Calculated properties

Formula  Symmetry  Method  Absorption of a small sphere in water (400 to 700 nm) [μm²/μm³]  Absorption of a small sphere in water (700 to 1350 nm) [μm²/μm³]
Pt12In3Bi  P4/mmm  r²SCAN  10  2.4